third saddle point along the reaction coordinate for Al–N cleavage by HF2⁻ in water (AlN modeled as an AlF2(H2O)-NHAl(OH)2(H2O) cluster), 3 further explicit waters, etchant at 1 mol/L, a path on which the metal first binds the new group; at this point: Al-N breaks
functional: B3LYP-D4/C-PCM
Al-N distance (bond to the leaving group): 2.868 Å
magnitude of the imaginary frequency: 132 cm-1